α-CaF$_2$, tin hopping between interstitial positions, path: the lowest for long-range travel, charge 0
functional: r²SCAN
remark: depends on the cell's size; a rival form or path lies close; not checked against measurements
lowest principal value of the elastic dipole difference, saddle point minus orientation-averaged ground state (positive = expansive): -5.6 eV
middle eigenvalue of ΔP = P$_{saddle}$ − ⟨P$_{ground}$ state⟩, with ⟨ ⟩ the average over orientations (positive for lattice expansion): 0.7 eV
highest principal value of the activation elastic dipole tensor (saddle point minus orientation-averaged ground state, positive for expansion): 16.1 eV

gas-phase ligand exchange between Ti(N(CH$_3$)$_2$)4 and SiH$_2$Cl$_2$ yielding Ti(N(CH$_3$)$_2$)3(SiHCl$_2$) and HN(CH$_3$)$_2$
functional: ωB97X-D3(BJ)
length of the new titanium–silicon bond in the first reaction product: 2.56 angstrom
Mayer bond order of the new Ti-Si bond in the first product: 0.83
Hirshfeld charge of Ti in the first product: 0.40 e
H-N distance (new bond, second product): 1.01 angstrom
H–N Mayer bond order in the second product (new bond): 0.98

Ni$_2$Al$_3$ in P$\bar{3}$m1, boron at an interstitial site (B$_{i}$), B on the Ni site with the host atom pushed off it, p(B$_2$H$_6$) = p(H$_2$) = 1 bar, assuming no compound formation
functional: PBEsol on rescaled r2SCAN geometries
remark: not checked against measurements; the lowest interstitial has a host atom off its site, which may take a high barrier to reach; in the undisturbed crystal it would dissolve less, bind to vacancies more strongly and perhaps move faster; beyond the dilute limit, so only a formal value
log10 of the boron solubility (atoms per host atom) at 800 °C: -0.6

monoclinic HfO2 in P21/c, Cr on Hf's site, charge -1, 3 unpaired electrons, no free-carrier scattering, 1e20 defects/cm³
functional: HSE06 (partly with r2SCAN force constants) + T-matrix and Boltzmann transport
remark: the same calculation in r2SCAN missed its lab check on dopants that give free carriers; the defect's scattering is probably a little low; leaves out scattering by the defect's spin or reorientation; the host's anharmonic force constants fit less well than usual
mean phonon-defect scattering rate at 1.5 THz (force-constant perturbation only): 1.1 ns⁻¹
mean phonon-defect scattering rate at 2 THz (force-constant perturbation only): 4.8 ns⁻¹
mean phonon-defect scattering rate at 3 THz (force-constant perturbation only): 42 ns⁻¹
mean phonon-defect scattering rate at 4 THz (force-constant perturbation only): 47 ns⁻¹
mean phonon-defect scattering rate at 6 THz (force-constant perturbation only): 47 ns⁻¹
mean phonon-defect scattering rate at 8 THz (force-constant perturbation only): 64 ns⁻¹

TiAl$_3$ in I4/mmm, D0₂₂, shear (010)/[100], all other stress components relaxed
functional: r²SCAN
shear stress (true) at 1.4% applied shear strain: 1.96 GPa
shear stress (true) at 3.5% applied shear strain: 4.87 GPa
shear stress (true) at 7% applied shear strain: 9.49 GPa
shear stress (true) at 10.5% applied shear strain: 13.7 GPa
shear stress (true) at 14% applied shear strain: 17.1 GPa
shear stress (true) at 17.5% applied shear strain: 19.6 GPa

hydroxylated (0001) surface of hexagonal La$_2$O$_3$ with 10.0 OH groups per nm², O atom (in C8H20N2OTa; bonded to H and Ta; accepting an H bond from O) of the adsorbed product of the step O-Ta(NtBu)(NEt2)2* + H2O → O-Ta(NtBu)(NEt2)(OH)* + HNEt2 (earlier: Ta(NtBu)(NEt2)3 binds at O-H and loses NEt2 as HNEt2), areal coverage of 0.83 per square nanometer
functional: PBEsol ΔSCF on r2SCAN+rVV10 geometries
remark: its lab check passed, but had no case like this; one of several forms of this termination; the surface is metastable, as it has a lower form; the product may have lower forms; a little less sure, as it converged slowly
O 1s BE (vs. E$_{vac}$ of the adsorbate-free surface, one-point calibration to experiment): 535.35 eV

a-InGaZnO (In:Ga:Zn = 3:1:1), O atom (neighbours Ga at 1.84 Å (which has 4 O), Zn at 2.04 Å (5 O), Zn at 2.17 Å (4 O), In at 2.22 Å (4 O); 2.71 Å from the defect) at an O vacancy (charge 0; the missing O was bonded to 2 In and 2 Zn; nearest metals In at 1.6 Å, In at 1.8 Å, Zn at 2.3 Å, Zn at 2.5 Å and Zn at 3.2 Å)
functional: r2SCAN with a full core hole
remark: such values missed their lab check; a learned potential made the glass; includes a lasting rearrangement of the glass
defect-induced shift of the same atom's O K-edge onset: -0.29 eV
shift in the center of gravity of the O K-edge absorption relative to the same atom without the defect: -0.19 eV

hydroxylated α-cristobalite SiO$_2$(101) (single silanols, 4.9 OH/nm²), reaction O-AlCl2* + N2H4 → O-AlCl(NHNH2)* + HCl (co-reactant's ligand exchange; following O-H* + AlCl3 → O-AlCl2* + HCl; the grafted Al is bonded to one O and one OH of the surface), A$_{cell}$ = 1.63 nm²
functional: HSE06-D3(BJ)//r2SCAN+rVV10 with a CCSD(T) cluster correction
remark: not checked against measurements; includes a rearrangement of the surface
adsorption energy prior to reaction (negative values indicate binding): -1.21 eV

first transition state for oxidising the Si-Si bond of the cluster SiH$_2$(OH)-SiH$_3$ (modelling silicon) with H$_2$SO$_5$ in water, 3 further explicit waters, etchant at 1 mol/L, its parts already together, multistep oxidation; at this point: Si-O forms and H transfer
functional: B3LYP-D4/C-PCM
silicon–silicon separation along the bond to the leaving group: 2.350 angstrom
magnitude of the imaginary vibrational frequency: 265 cm⁻¹
d(Si–O) of the forming bond: 2.080 angstrom
angle between the forming bond and the leaving-group bond: 89 degrees

bare (110)-oriented niobium surface, ordered monolayer of the carboxylic acid C7H6O2 (R-COOH → RCOO* + ½ H2, R = phenyl), 3.72 molecules/nm², 2 per cell
functional: r2SCAN+rVV10 on rev-vdW-DF2 geometries
remark: not checked against measurements; a carboxylate has bent over, and binds through its carbon too
average reaction energy per adsorbate (uncoated surface and gas as reference, negative = favourable): -3.76 eV

Zr on Si's site near the interface of Hf0.5Zr0.5O2/SiO2 on Si(001), 0.8 Å into the amorphous SiO2 from interface 3, the second interface of SiO2 with Hf0.5Zr0.5O2, at a site bonded to 4 O, Fermi level at the VBM of Si, against hcp Zr and Si
functional: r²SCAN
remark: one site in one model; not checked against measurements
defect formation energy in charge state 0: -0.31 eV

amorphous In-Ga-Zn oxide (In:Ga:Zn = 2:1:3), In atom (bonded to 6 O at 2.03 to 2.37 Å), defect-free, quenched sample 4
functional: r2SCAN with semicore states
remark: such values missed their lab check, which had only other elements; a learned potential made the glass; the sign means little, as η is near 1
C_Q(¹¹⁵In): -349 MHz

amorphous In-Ga oxide (In:Ga = 1:1), In atom (bonded to 5 O; 3.96 Å from the defect) at an O vacancy (charge 0; the missing O was bonded to 3 Ga; nearest metals Ga at 1.5 Å, Ga at 1.6 Å, Ga at 2.4 Å, In at 3.4 Å and Ga at 3.4 Å)
functional: LAK on r2SCAN geometries
remark: such values missed their lab check, which had only other elements; a learned potential made the glass; the sign means little, as η is near 1
C_Q(¹¹⁵In): 190 MHz

the reaction CF2O* → CF2* + O* on Pt(111)
functional: rev-vdW-DF2
remark: this method missed its lab check
barrier height from the adsorbed reactant to the transition state: 1.42 eV
transition-state energy referenced to the vapor-phase reactant: 1.22 eV

amorphous In-Ga-Zn oxide (In:Ga:Zn = 3:2:1), O atom (bonded to 2 In and 1 Ga; 2.85 Å from the defect) at an O vacancy holding one H (charge +1; as H on metal; the missing O was bonded to 1 In, 1 Ga and 2 Zn; nearest metals Ga at 1.9 Å, Zn at 2.3 Å, In at 2.5 Å, Zn at 2.6 Å and Ga at 3.2 Å)
functional: r²SCAN
remark: such values missed their lab check; a learned potential made the glass; includes a lasting rearrangement of the glass
nuclear quadrupole coupling constant C_Q of ¹⁷O: 5.29 MHz
electric field gradient asymmetry parameter: 0.56

a-Ga-Zn-O (cation ratio Ga:Zn = 1:2), O atom (bonded to 1 Ga and 3 Zn; 3.42 Å from the defect) at an O vacancy holding two H (charge +2; as one H on metal and a hydroxyl; the missing O was bonded to 1 Ga and 3 Zn; nearest metals Zn at 1.7 Å, Zn at 2.0 Å, Zn at 2.9 Å, Ga at 3.0 Å and Zn at 3.1 Å)
functional: r²SCAN
remark: not checked against measurements; a learned potential made the glass; includes a lasting rearrangement of the glass; without the cell's charged background, about 0.2 eV higher per unit of positive charge; with the core hole its sign may differ
O 1s binding energy shift without final-state effects, relative to the O average in the defect-free film: 0.02 eV
initial-state ΔBE(O 1s) vs. the same atom without the defect: 0.38 eV

4H-SiC in P63mc, Mg on Si's site next to Ti on Si's site, 4H polytype, charge 0, spin 1, on the quasi-cubic site of Si and the quasi-cubic site of Si, about C1 symmetry, nucleus: Ti with 4 C at 1.91 to 2.03 Å, part of the defect, 4.98 Å from the atom with the most spin
functional: HSE
remark: the ground state is unsure
Voronoi atomic spin population ρ: 0.032 electrons
atomic d spin population ρ$_d$ (PAW sphere): 0.033 electrons

a-InGaZnO (In:Ga:Zn = 4:1:1), pristine, quenched model 5
functional: LAK ΔSCF on r2SCAN geometries
remark: such values missed their lab check; a learned potential made the glass
mean O 1s − In 3d core-level binding energy difference minus that of crystalline In$_2$O$_3$: -0.04 eV
change in the average O 1s − Ga 2p binding energy difference relative to crystalline β-Ga$_2$O$_3$: -0.36 eV
mean O 1s − Zn 2p core-level binding energy difference minus that of crystalline ZnO: -0.49 eV

bare anatase TiO2(101), surface O atom (bonded to O and 2 Ti; 1.8 Å below the adsorbate-free surface's top heavy atom; one of 2 alike) beside reacted XeF2 (split into Xe (with no bond to the surface) and 2 × F (on Ti)), coverage 0.86 per nm²
functional: r2SCAN ΔSCF on r2SCAN+rVV10 geometries
remark: its lab check passed, but had no case like this; other products may be lower
initial-state O 1s chemical shift referenced to the substrate signal: 1.68 eV

pyridine adsorbed on β-Si3N4(0001) with 6.0 Si-H and 6.0 NH per nm², non-dissociative adsorption, θ = 0.67 nm⁻²
functional: r2SCAN+rVV10
remark: not checked against measurements
adsorption energy, defined as E(adsorbate/surface) − E(surface) − E(free adsorbate): -0.49 eV

GeS$_2$ (amorphous), reaction S-S + HCl → S-Cl + H-S of one molecule with one S-S bond, one 2.05 Å S–S bond picked for a low transition state, attacked S bonded to 1 S and 1 Ge, leaving S bonded to 1 S and 1 Ge at 100° to the bond
functional: rev-vdW-DF2 on r2SCAN+rVV10 geometries
remark: not checked against measurements; a learned potential made the glass
E(pre-reaction complex) − E(empty glass) − E(free molecule): -0.14 eV

InGaZnO$_4$ (amorphous, quench rate = 3 K/ps), O atom (neighbours Ga at 1.85 Å (which has 5 O), Zn at 1.92 Å (4 O), In at 2.22 Å (6 O)), defect-free, melt-quenched sample 5, broadened by 1 eV, energy scale aligned to the experimental peak of ZnO
functional: r2SCAN with half a core hole
remark: such values missed their lab check; a learned potential made the glass
leading-edge position of the O K-edge XAS at σ$_{abs}$ = 0.25 Mb: 531.99 eV
spectral centroid E$_c$ of the oxygen K-edge absorption in the range 528 to 548 eV: 538.54 eV
O K-edge XAS peak position (1st of 3 peaks): 534.3 eV
hν at the 2nd of 3 O K-edge absorption maxima: 536.8 eV
O K-edge absorption peak energy (3rd of 3 peaks): 544.1 eV

a shorted capacitor of wurtzite Zn0.67Mg0.33O (0001) between B-ended TiB2(0001) electrodes, 8 cation planes thick, ordered alloy with zigzag chains of the rarer cation, AlB2-type TiB2 strained to fit the film, abrupt single-domain model
functional: r2SCAN+rVV10
remark: not checked against measurements; the electrode is strained by up to 7.3%; an electrode reconstructed; carriers spilled into the film in r2SCAN+rVV10, so barriers and fields reflect a pinned band edge, not the interface
polarization along the film normal for the mid-film geometry at zero electric field, with respect to the layered hexagonal structure: 88.6 μC/cm2
electric displacement field at the center of the film: 93.3 μC/cm2

GaAs(110) (clean surface), surface Ga atom (bonded to 3 As, and to N of the adsorbate; 0.4 Å below the adsorbate-free surface's top heavy atom) beside intact adsorbed HNMe2, areal coverage of 0.74 per square nanometer
functional: r2SCAN ΔSCF on r2SCAN+rVV10 geometries
remark: its lab check passed, but had no case like this; its calibration, in a metal, may not carry over
Ga 2p3/2 BE (vs. E$_{vac}$ of the adsorbate-free surface, one-point calibration to experiment): 1121.87 eV

a-In-Ga-O (cation ratio In:Ga = 3:1), O atom (bonded to 3 In and 1 Ga; 2.91 Å from the defect) at an O vacancy holding one H (charge +1; as H on metal; the missing O was bonded to 2 In and 2 Ga; nearest metals Ga at 1.9 Å, In at 2.3 Å, Ga at 2.4 Å, In at 2.5 Å and Ga at 3.4 Å)
functional: LAK on r2SCAN geometries
remark: such values missed their lab check; a learned potential made the glass; the structure isn't a minimum in HSE06; includes a lasting rearrangement of the glass; the sign means little, as η is near 1
nuclear quadrupole coupling constant C_Q of ¹⁷O: -2.74 MHz

zinc-blende Si$_{0.5}$Ge$_{0.5}$ in F$\bar{4}$3m, germanium-site vacancy paired with hydrogen at an interstitial site (V$_{Ge}$–H$_{i}$), atomically ordered alloy, net magnetization 1 μB/cell (q = 0), 0 μB/cell (q = -1)
functional: r²SCAN
remark: the same atoms are lower as another defect; the spin is unsure
generalised configuration coordinate offset ΔQ between the 0 and -1 charge states: 5.30 amu^½ Å
maximum atomic displacement between charge states 0 and -1: 0.51 angstrom

hydrogenation of hfac* by N$_2$H$_4$* to hfacH* and NH$_2$NH* on Ir(100), Hhfac: hexafluoroacetylacetone (enol), hfac: hexafluoroacetylacetonate
functional: harmonic transition-state theory on r2SCAN+rVV10//rev-vdW-DF2
remark: the same calculation in rev-vdW-DF2 missed its lab check on barriers
log10 of the forward rate constant in site⁻¹ s⁻¹ at 200 °C and unit coverages: 9.8
log10 of the forward rate constant in site⁻¹ s⁻¹ at 300 °C and unit coverages: 10.3
log10 of the forward rate constant in site⁻¹ s⁻¹ at 400 °C and unit coverages: 10.6
log10(k$_{rev}$/s⁻¹) at 300 °C, per site at unit coverages: 8.3

the intermediate in the aqueous cleavage of the Si-O bond of Si(OSiH3)(OH)2-OSiH3 (a cluster model of SiO2) by F⁻, no further explicit waters, etchant at 1 mol/L, associative path; at this point: adduct
functional: B3LYP-D4/C-PCM
d(Si–O) for the bond to the leaving group: 1.684 angstrom
new Si–F bond length: 1.733 angstrom
bond angle between the newly attached and departing groups: 90 degrees

wz-GaN alloyed with P at an anion fraction of 8.33%, fully relaxed Ga$_{48}$P$_4$N$_{44}$ supercell
functional: HSE
remark: not checked against measurements
thickness-mode electromechanical coupling coefficient kt²: 1.3 %

gas-phase dissociation Pd(NH2)(hfac)⁻ → Pd(NH2)⁻ + hfac, hfac: hexafluoroacetylacetonato
functional: ωB97M-V//ωB97X-D3(BJ)
remark: not checked against measurements
D(0 K): 4.52 eV

OH-modified Si(111) with one Si–OH bond at every surface Si atom, band of the Si-O stretch of O bonded to Mo and Si (mixed with the Mo-O stretch of O bonded to Mo and Si; motion of the slab's own bonds; one mode per cell) at the reacting site after the step O-H* + MoO2Cl2 → O-MoO2Cl* + HCl, 1.2 nm² per periodic cell
functional: GGA-PBEsol
remark: an idealized termination; the product may have lower forms
⟨d⟩ of the stretching bonds: 1.719 angstrom

ordered Hf$_{0.5}$Zr$_{0.5}$O$_2$ in Pc, scandium dopant on a hafnium site paired with a tantalum dopant on a hafnium site (ScHf–TaHf), polar orthorhombic phase, Hf and Zr in alternate (001) planes, charge -1, spin 1/2, about C1 symmetry, nucleus: O with 1 Ta at 2.05 Å, 1 Zr at 2.13 Å and 1 Hf at 2.15 Å, 2.05 Å from the atom with the most spin
functional: HSE
¹⁷O isotropic hyperfine coupling constant: 4.09 MHz
¹⁷O anisotropic HFCC A$_{aniso}$ (A∥ = A$_{iso}$ + 2A_aniso): -3.54 MHz
oxygen-17 quadrupole coupling constant (QCC): 2.64 MHz
asymmetry parameter η: 0.18
Voronoi atomic spin population ρ: 0.040 electrons
spin-up minus spin-down s occupation in the atom's PAW sphere: -0.001 electrons